Computed values

We ran HSE06 on r²SCAN geometries on an O atom (bonded to 3 In and 1 Zn; 2.77 Å from the defect) at interstitial H (charge -1; as H on metal; nearest metals Zn at 1.6 Å, In at 2.0 Å, In at 3.3 Å, Ga at 3.4 Å and In at 3.6 Å) in amorphous In-Ga-Zn-O (In:Ga:Zn = 2:2:1) (remark: such values missed their lab check; a learned potential made the glass; usually not the lowest form at this charge; includes a lasting rearrangement of the glass) and found that its oxygen-17 quadrupolar coupling C_Q is -3.25 MHz.

We ran LAK on r²SCAN geometries on an O atom (bonded to 2 In, 1 Ga and 1 Zn; to 1 In, 1 Ga and 1 Zn without the defect; 3.89 Å from the defect) at interstitial H (charge -1; as H on metal; nearest metals Zn at 1.7 Å, In at 1.8 Å, Ga at 2.8 Å, In at 3.2 Å and Zn at 3.2 Å) in amorphous In-Ga-Zn oxide (In:Ga:Zn = 1:3:2) (remark: such values missed their lab check; a learned potential made the glass; the structure isn't a minimum in HSE06; usually not the lowest form at this charge) and found that its oxygen-17 quadrupolar coupling C_Q is 3.11 MHz.

When an O atom (neighbours Zn at 1.92 Å (which has 4 O), In at 2.13 Å (5 O), Ga at 2.16 Å (4 O), In at 2.21 Å (6 O); 2.45 Å from the defect) at an O vacancy (charge 0; the missing O was bonded to 2 Ga and 1 Zn; nearest metals Ga at 1.6 Å, Ga at 1.6 Å, Zn at 2.4 Å, Zn at 3.2 Å and Zn at 3.6 Å) in amorphous In-Ga-Zn-O (In:Ga:Zn = 1:1:2) is calculated with LAK on r²SCAN geometries (remark: such values missed their lab check; a learned potential made the glass), the oxygen-17 quadrupolar coupling C_Q is -2.55 MHz and the quadrupole asymmetry parameter η is 0.31.

When an O atom (bonded to 1 In, 1 Ga and 1 Zn; to 2 In and 1 Ga without the defect; 2.01 Å from the defect) at an O vacancy holding one H (charge +1; as H on metal; the missing O was bonded to 2 In and 1 Zn; nearest metals Zn at 2.1 Å, In at 2.1 Å, In at 2.1 Å, Ga at 3.0 Å and Zn at 3.5 Å) in amorphous InGaZnO4 (cooled at 3 K/ps) is calculated with LAK on r²SCAN geometries (remark: such values missed their lab check; a learned potential made the glass), the oxygen-17 quadrupolar coupling C_Q is 2.64 MHz.

We ran LAK on r²SCAN geometries on an O atom (bonded to 1 In and 3 Zn; 3.27 Å from the defect) at an O vacancy holding one H (charge -1; as H on metal; the missing O was bonded to 2 Ga and 2 Zn; nearest metals Ga at 1.3 Å, Zn at 1.8 Å, Zn at 2.0 Å, Zn at 3.1 Å and Ga at 3.6 Å) in amorphous In-Ga-Zn-O (In:Ga:Zn = 1:3:6) (remark: such values missed their lab check; a learned potential made the glass; metals trap two of the electrons, and in HSE06 such forms are almost never as stable as charge +1; includes a lasting rearrangement of the glass) and found that its oxygen-17 quadrupolar coupling C_Q is -1.90 MHz.

When an O atom (bonded to 1 Ga and 2 Zn; 3.77 Å from the defect) at interstitial H (charge +1; as a hydroxyl; nearest metals Zn at 2.4 Å, Zn at 2.6 Å, Zn at 2.6 Å, Zn at 3.0 Å and Ga at 3.0 Å) in amorphous GaZnO_x (Ga/Zn = 1/5) is calculated with DFT (r2SCAN) (remark: such values missed their lab check; a learned potential made the glass), the oxygen-17 quadrupolar coupling C_Q is 4.02 MHz and the quadrupole asymmetry parameter η is 0.45.

We ran DFT (r2SCAN) on an O atom (bonded to 2 In and 1 Ga; 3.05 Å from the defect) at an O vacancy (charge +2; the missing O was bonded to 1 In and 3 Ga; nearest metals In at 2.0 Å, Ga at 2.3 Å, Ga at 2.5 Å, Ga at 2.6 Å and Ga at 2.9 Å) in amorphous InGaO_x (In/Ga = 1/1) (remark: such values missed their lab check; a learned potential made the glass) and found that its oxygen-17 quadrupolar coupling C_Q is 6.10 MHz and its quadrupole asymmetry parameter η is 0.42.

We ran DFT (r2SCAN) on an O atom (bonded to 1 In and 2 Ga at 1.86 to 2.30 Å) in amorphous In-Ga-Zn-O (In:Ga:Zn = 1:2:1) (quenched structure 1, no defects) (remark: such values missed their lab check; a learned potential made the glass) and found that its oxygen-17 quadrupolar coupling C_Q is 4.88 MHz and its quadrupole asymmetry parameter η is 0.33.

When an O atom (bonded to 2 In and 2 Zn at 2.01 to 2.26 Å) in amorphous InZnO_x (In/Zn = 2/1) (quenched structure 2, no defects) is calculated with r²SCAN with semicore states (remark: such values missed their lab check; a learned potential made the glass; the sign means little, as η is near 1), the oxygen-17 quadrupolar coupling C_Q is -2.43 MHz.

We ran LAK on r²SCAN geometries on an O atom (bonded to 1 Ga and 3 Zn; 3.74 Å from the defect) at interstitial H (charge -1; as a hydroxyl; nearest metals Ga at 2.4 Å, Ga at 2.7 Å, In at 2.7 Å, Ga at 2.8 Å and Ga at 3.1 Å) in amorphous In-Ga-Zn oxide (In:Ga:Zn = 2:1:1) (remark: such values missed their lab check; a learned potential made the glass; the structure isn't a minimum in HSE06; it may ionize in a larger cell; metals trap two of the electrons, and in HSE06 such forms are almost never as stable as charge +1) and found that its oxygen-17 quadrupolar coupling C_Q is -2.80 MHz.

When an O atom (bonded to 3 In and 1 Zn at 1.93 to 2.30 Å) in amorphous In-Ga-Zn-O (In:Ga:Zn = 3:2:1) (quenched structure 1, no defects) is calculated with LAK on r²SCAN geometries (remark: such values missed their lab check; a learned potential made the glass; the sign means little, as η is near 1), the oxygen-17 quadrupolar coupling C_Q is -1.94 MHz.

When an O atom (bonded to 2 In and 1 Ga; 3.76 Å from the defect) at an O vacancy (charge 0; the missing O was bonded to 1 In and 2 Ga; nearest metals Ga at 1.4 Å, In at 1.9 Å, Ga at 2.0 Å, In at 3.5 Å and In at 3.6 Å) in amorphous In-Ga-Zn-O (In:Ga:Zn = 4:1:1) is calculated with DFT (r2SCAN) (remark: such values missed their lab check; a learned potential made the glass), the oxygen-17 quadrupolar coupling C_Q is 4.89 MHz and the quadrupole asymmetry parameter η is 0.77.